Simulation summary

We ran RPBE on the (111) surface plane of ZrZnGa2 (P4/mmm) and found that its hydrogen adsorption energy calculated with the RPBE functional is -0.176 eV.